Computed values

[SG4] LaAu2Ge2 (space group #129): DOS within ~0.4 eV of E_F = 0.353 states/eV per atom
[PBEsol] Sr2Pd4PSb3 (space group #115), Sn substituting for Sb (4-fold site), 1/12 substitution: DOS within ~0.4 eV of E_F = 0.486 states/eV per atom
[WC] ZrZnInAl (space group #47), Pb substituting for In, 1/8 substitution: DOS within ~0.4 eV of E_F = 0.294 states/eV per atom
[r2SCAN-L] FeGeO3 clinopyroxene (space group C2/c): DOS within ~0.4 eV of E_F = 0.195 states/eV per atom, spin polarization around the Fermi energy = -96.82 %, maximum spin magnetic moment on a single atom = 3.617 μB
[PBEsol] Ca5Bi3O12 (space group #189): DOS within ~0.4 eV of E_F = 0.159 states/eV per atom
[PBEsol] Sc4ZrN4 (space group #87), In substituting for Sc, 1/16 substitution: DOS within ~0.4 eV of E_F = 0.349 states/eV per atom
[HSE06] TaNbV2O6 (space group #146), W substituting for vanadium (site 1 of 2), 1/8 substitution: DOS within ~0.4 eV of E_F = 0.035 states/eV per atom, spin polarization around the Fermi energy = -52.43 %, net spin magnetization integrated over the cell = 15 μB, maximum spin magnetic moment on a single atom = 2.269 μB
[PBEsol] θ-Al2Cu (space group #140), Nb substituting for Cu, x_Nb = 12.5%: DOS within ~0.4 eV of E_F = 0.392 states/eV per atom
[PBEsol] Ti3CuAl2 (space group #10), neutral missing Al atom (site 1 of 3), 24 atoms per supercell: DOS within ~0.4 eV of E_F = 1.065 states/eV per atom
[MVS] NbV2 (space group #194): DOS within ~0.4 eV of E_F = 1.023 states/eV per atom
[PBEsol] Cu3SbSe4 (space group #25): DOS within ~0.4 eV of E_F = 0.516 states/eV per atom
[TM] PdAl2 (space group Pnma), Ag substituting for Pd, 1 in 8: DOS within ~0.4 eV of E_F = 0.251 states/eV per atom
[HSE06] IrNiSi4 (space group R-3m), Zn substituting for Si (4-fold site), 1 in 16: DOS within ~0.4 eV of E_F = 0.211 states/eV per atom
[HSE06] LuAlSi (space group #63), neutral missing Si atom, 36 atoms per supercell: DOS within ~0.4 eV of E_F = 0.251 states/eV per atom
[HSE06] Co2Te2ClBr (space group #25), neutral missing Te atom (site 2 of 2), 24 atoms per supercell (remark: doubtful): DOS within ~0.4 eV of E_F = 0.193 states/eV per atom
[LDA] InB3P2As2 (space group Amm2), neutral As vacancy, 72-atom cell: DOS within ~0.4 eV of E_F = 0.140 states/eV per atom
[PBEsol] Ti3CoAl8 (space group #10), neutral antisite Co on the Ti sublattice (next to 10 Al and 2 Co), 24 atoms per supercell: DOS within ~0.4 eV of E_F = 0.540 states/eV per atom
[PBEsol] CaLaNi4In2 (space group #25), neutral missing La atom, 32 atoms per supercell: DOS within ~0.4 eV of E_F = 0.807 states/eV per atom
[r²SCAN] Hf4BN2 (space group #63), P substituting for N, 1/12 substitution: DOS within ~0.4 eV of E_F = 0.347 states/eV per atom
[PBEsol] FeRhS4 (space group #14): DOS within ~0.4 eV of E_F = 0.617 states/eV per atom
[MS1] LaV2Si2C (space group #123), neutral missing C atom, 24 atoms per supercell: DOS within ~0.4 eV of E_F = 0.624 states/eV per atom
[optB88-vdW] La2Rh3AuGa4 (space group #115): DOS within ~0.4 eV of E_F = 0.747 states/eV per atom
[HSEsol] LaVNiP2 (space group I-4m2), neutral La vacancy, 25-atom cell: DOS within ~0.4 eV of E_F = 0.255 states/eV per atom, spin polarization around the Fermi energy = 65.36 %, net spin magnetization integrated over the cell = 6.96 μB, maximum spin magnetic moment on a single atom = 1.560 μB
[r²SCAN] TiV2Ta3Ge3 (space group #38): DOS within ~0.4 eV of E_F = 0.536 states/eV per atom, spin polarization around the Fermi energy = 37.41 %, maximum spin magnetic moment on a single atom = 1.399 μB, alloy formation enthalpy from the P-62m parent compounds TiTaGe and VTaGe = 21.42 meV per atom